Calculated properties

As measured, CdIn2S4 (Fd-3m) has a smallest direct gap of 2.62 eV (spinel, 300 K, allowed transition, optical). Within r2SCANh, cadmoindite (cadmium thioindate) (on the r2SCAN structure) is found to have a calculated direct band gap of 2.46 eV.
Within r2SCANh, BiMg2VO6 [Pnma] is found to have a static dielectric constant κ of 11.8.